First-principles data

When Ac6TcO12 (space group R-3) is calculated with DFT (r2SCAN), the n-type DOS effective mass is 11 m_0, the effective DOS Nc (T = 300 K) is 8.9e+20 cm^-3, the splitting between the lowest CB and the next like-spin CB is 0.00 eV, the energy separation to the opposite-spin conduction band minimum is 0.40 eV, the effective mass of holes is 4.8 m_0 and the hole DOS mass mdh is 2.6 m_0.
We ran r2SCAN+rVV10 on C9H10Br2N2O3 (space group P-1) and found that its n-type DOS effective mass is 9.4 m_0, its effective DOS Nc (T = 300 K) is 7.2e+20 cm^-3, its ΔE to next CB is 0.03 eV, its effective mass of holes is 12 m_0, its hole DOS mass mdh is 9.2 m_0 and its NV (300 K) is 7e+20 cm^-3.
When C5H5NO5S (space group P212121) is calculated with r2SCAN+rVV10, the n-type DOS effective mass is 14 m_0, the effective DOS Nc (T = 300 K) is 1.3e+21 cm^-3, the ΔE to next CB is 0.00 eV, the effective mass of holes is 6.2 m_0, the hole DOS mass mdh is 4.8 m_0 and the NV (300 K) is 2.7e+20 cm^-3.
When Tl2CrCl5 (space group P4/mmm) is calculated with r2SCAN+U+rVV10, the n-type DOS effective mass is 4.7 m_0, the effective DOS Nc (T = 300 K) is 2.5e+20 cm^-3, the splitting between the lowest CB and the next like-spin CB is 0.91 eV, the effective mass of holes is 1.4 m_0, the hole DOS mass mdh is 2.1 m_0 and the NV (300 K) is 7.6e+19 cm^-3.
We ran r2SCAN+rVV10 on KTlCaCl6 (space group P-31c) and found that its n-type DOS effective mass is 1.7 m_0, its effective DOS Nc (T = 300 K) is 5.3e+19 cm^-3, its ΔE to next CB is 0.00 eV, its effective mass of holes is 14 m_0, its hole DOS mass mdh is 21 m_0 and its NV (300 K) is 2.4e+21 cm^-3.
When ZnS (zinc sulphide) (space group P3m1) is calculated with DFT (r2SCAN), the n-type DOS effective mass is 0.20 m_0, the effective DOS Nc (T = 300 K) is 2.2e+18 cm^-3, the ΔE to next CB is 0.01 eV, the effective mass of holes is 1.2 m_0, the hole DOS mass mdh is 1.9 m_0 and the NV (300 K) is 6.4e+19 cm^-3. In the lab, ZnS (phase not stated) shows a hole mass of 0.59 m_e.
We ran DFT (r2SCAN) on CaBiO2Cl (space group P21/m) and found that its n-type DOS effective mass is 1.8 m_0, its effective DOS Nc (T = 300 K) is 6.1e+19 cm^-3, its ΔE to next CB is 0.38 eV, its effective mass of holes is 2.1 m_0, its hole DOS mass mdh is 2.8 m_0 and its NV (300 K) is 1.2e+20 cm^-3.
We ran DFT (r2SCAN) on Y2Te4O11 (space group C2/c) and found that its n-type DOS effective mass is 4.3 m_0, its effective DOS Nc (T = 300 K) is 2.2e+20 cm^-3, its ΔE to next CB is 0.00 eV, its effective mass of holes is 2.5 m_0, its hole DOS mass mdh is 2.9 m_0 and its NV (300 K) is 1.2e+20 cm^-3.
We ran DFT (r2SCAN) on chalcomenite (CuSeO3·2H2O) and found that its n-type DOS effective mass is 10 m_0, its effective DOS Nc (T = 300 K) is 8.3e+20 cm^-3, its splitting between the lowest CB and the next like-spin CB is 0.04 eV, its effective mass of holes is 13 m_0, its hole DOS mass mdh is 12 m_0 and its NV (300 K) is 1.1e+21 cm^-3.
When CsBrCl (space group I4/mmm) is calculated with r2SCAN+rVV10, the n-type DOS effective mass is 3.2 m_0, the effective DOS Nc (T = 300 K) is 1.4e+20 cm^-3, the ΔE to next CB is 2.31 eV, the effective mass of holes is 1.4 m_0, the hole DOS mass mdh is 5.3 m_0 and the NV (300 K) is 3.1e+20 cm^-3.
We ran r2SCAN+rVV10 on Rb2ReI4Br2 (space group C2/m) and found that its n-type DOS effective mass is 5.0 m_0, its effective DOS Nc (T = 300 K) is 2.8e+20 cm^-3, its splitting between the lowest CB and the next like-spin CB is 0.00 eV, its effective mass of holes is 2.2 m_0, its hole DOS mass mdh is 2.7 m_0 and its NV (300 K) is 1.1e+20 cm^-3.
When KAmHfZrO6 (space group Cm) is calculated with DFT (r2SCAN), the n-type DOS effective mass is 16 m_0, the effective DOS Nc (T = 300 K) is 1.6e+21 cm^-3, the splitting between the lowest CB and the next like-spin CB is 2.21 eV, the energy separation to the opposite-spin conduction band minimum is 2.23 eV, the effective mass of holes is 11 m_0 and the hole DOS mass mdh is 9.8 m_0.
When LaCr2AmO6 (space group Pmc21) is calculated with r2SCAN+U, the n-type DOS effective mass is 12 m_0, the effective DOS Nc (T = 300 K) is 1.1e+21 cm^-3, the splitting between the lowest CB and the next like-spin CB is 0.00 eV, the energy separation to the opposite-spin conduction band minimum is 1.52 eV, the effective mass of holes is 12 m_0 and the hole DOS mass mdh is 6.8 m_0.
We ran DFT (r2SCAN) on RbIrPbH6 (space group P3m1) and found that its n-type DOS effective mass is 2.3 m_0, its effective DOS Nc (T = 300 K) is 8.8e+19 cm^-3, its ΔE to next CB is 2.24 eV, its effective mass of holes is 3.0 m_0, its hole DOS mass mdh is 9.1 m_0 and its NV (300 K) is 6.8e+20 cm^-3.
When Y2Ag5F12 (space group C2/m) is calculated with DFT (r2SCAN), the n-type DOS effective mass is 17 m_0, the effective DOS Nc (T = 300 K) is 1.8e+21 cm^-3, the splitting between the lowest CB and the next like-spin CB is 1.27 eV, the hole DOS mass mdh is 14 m_0, the NV (300 K) is 1.4e+21 cm^-3 and the valence-band separation Ev1 − Ev2 within the VBM spin channel is 0.04 eV.
We ran r2SCAN+rVV10 on Ba3Al2Sb4 (space group Pnma) and found that its n-type DOS effective mass is 1.6 m_0, its effective DOS Nc (T = 300 K) is 5.1e+19 cm^-3, its ΔE to next CB is 0.00 eV, its effective mass of holes is 0.67 m_0, its hole DOS mass mdh is 0.73 m_0 and its NV (300 K) is 1.6e+19 cm^-3.